Computed values

PBEsol on HSE06 geometries predicts that carbon at the silicon position in beta-Si3N4 (charge +1, spin 1/2, about Cs symmetry, nucleus: N with 3 Si at 1.73 to 1.75 Å, 2.77 Å from the atom with the most spin, mean of 2 alike) has a ¹⁴N Fermi contact hyperfine constant of 5.30 MHz, a ¹⁴N dipolar HFCC A_dip (A∥ = A_iso + 2A_dip) of 5.02 MHz, a ¹⁴N nuclear quadrupole coupling constant of -1.53 MHz and a Voronoi spin population of the atom of 0.093 electrons.